Simulation summary

crystal & theory & valence-band separation Ev1 − Ev2 within the VBM spin channel [eV] \\
\hline
pyrochlore dysprosium ruthenate & r²SCAN & 0.00 \\